DFT results

Calculations on HfSn2S2Te2Se2 (C2/m) with r2SCAN+D3(BJ) yield a density of states within about 0.2 eV of the Fermi energy of 0.227 states/eV per atom. Calculations on 2H-TaSe2 (+2.4% uniaxial strain along [1-100], other dimensions held) with r2SCAN+D3(BJ) yield a density of states within about 0.2 eV of the Fermi energy of 0.797 states/eV per atom, a strain energy of 6.454 meV per atom and a uniaxial normal stress (compression negative) of 3.836 GPa.